First-principles data

Within transition-state theory on r2SCAN+rVV10 (no better than guessing on published processes), the initial uptake of Mo(CO)6 after the inhibitor acetylacetone (enol) (100 Pa; a layer with a one-molecule gap in each cell wherever it stays) on pristine Mo(110) compared with an amorphous Si3N4 surface carrying 4.3 NH2 and 4.3 NH groups per nm² (10 Pa precursor partial pressure) (remark: this method missed its lab check on sticking probabilities; first steps on ideal surfaces, not a film's selectivity; one patch of a glass that a learned potential made; the slab has a lower form; this approach missed its lab check on selectivity; uptake on Mo(110) is rough) is found to have a log10 of the uptake rate on Mo(110) over that on Si3N4 (150 °C) of 11.8, a log10 of the uptake rate on Mo(110) over that on Si3N4 (250 °C) of 10.3 and a log10 of the uptake rate on Mo(110) over that on Si3N4 (350 °C) of 9.1.